DFT results

Compound & Symmetry & Case & Method & Remark & Result \\
\hline
Rb3OI & P63/mmc & - & r2SCAN & - & lattice constant a 7.784 Å; lattice parameter c 6.991 Å \\
BeTe & F-43m & Si substituting for Te, 1 in 27 & r2SCAN & - & highest spin moment of any atom 0.422 μ_B \\
Hf$_2$Nb$_2$Zn(110) slab & I4/mmm & slab thickness = 4.7 Å & HSE06 & doubtful: it includes the strain energy of another functional's geometry & surface energy per unit area 1.99 J/m² \\
Hg$_2$SO$_4$ & P2/c & neutral Va$_{\mathrm{Hg}}$, 28-atom supercell, elemental reference states & PBEsol+D3 & doubtful: it includes the strain energy of another functional's geometry & formation energy 2.15 eV \\
Li2FeBr4 & Cmmm & neutral Br vacancy (4-fold site), 28-atom cell & HISS & doubtful & theoretical largest gap near E$_F$ 2.993 eV \\
RuPdGaAl & Pmmm & neutral Ru$_{\mathrm{Pd}}$, calculated in a cell of 32 atoms & r2SCAN & - & DOS within ~0.4 eV of E$_F$ 0.206 states/eV per atom \\
Ti$_3$Pt$_2$NiSi$_3$(11$\bar{2}$0) slab & P3m1 & slab thickness = 6.1 Å & r2SCAN & - & work function 4.20 eV \\
LaNi$_2$Al$_5$(010) slab & Immm & slab thickness = 17.5 Å & HSE12s+SOC & - & theoretical band gap 0.00 eV \\
CsRbHg3Sn2S8 & P1 & - & HSE06 & doubtful: it relaxed to a cell whose proportions differ from the given one's by over 8% & incompressibility 6 GPa \\
Mn$_3$SnGe$_2$ & P6/mmm & Cd$_{\mathrm{Sn}}$, site fraction 1/6 & r2SCAN & - & lattice constant a 5.309 Å; lattice parameter c 3.996 Å; ⟨d⟩ from the doped site to its 6 NNs 2.678 Å; relative variation of the volume per atom 0.646 % \\
SnGe$_8$Si$_3$ & Pm & neutral Si$_{\mathrm{Ge}}$ (site 8 of 8), calculated in a cell of 24 atoms & r2SCAN & - & average outward displacement of the defect's nearest neighbors -0.031 Å; maximum host-atom displacement Δr$_{max}$ 0.038 Å \\
KRbLi$_2$Te$_2$ & P4mm & - & r2SCAN & - & average volume per atom 31.4 Å³/atom \\
MgSc$_4$Zr & P4/mmm & - & HSE06 & - & DOS within ~0.4 eV of E$_F$ 1.063 states/eV per atom \\
Fe$_2$Cu$_4$AlIn$_7$ & C2 & - & PET-OMat-S (machine-learned potential) & - & average volume per atom 18.2 Å³/atom \\
LaPt$_6$Ga$_4$ & P$\bar{6}$m2 & Hg$_{\mathrm{Ga}}$ (9-fold site), site fraction 1/12 & PBEsol & - & ΔE$_{sub}$ 2.45 eV \\
W$_2$GeSi$_3$ & P2$_1$/m & - & PET-OMAD-S (machine-learned potential) & - & minimum optical phonon frequency ω$_{min}$ at the Γ point (imaginary modes negative) 130.3 cm-1 \\